DFT results

| crystal | space group | case | method | D(E) averaged from about 0.2 eV below to about 0.2 eV above EF [states/eV per atom] | largest atomic spin magnetic moment [Bohr magnetons] | ΔE vs. FM start [meV per Mn atom] |
|---|---|---|---|---|---|---|
| MnAu3Ga | P21/m | spins alternating (010) planes | HSE06 | 0.236 | 4.512 | 5.44 |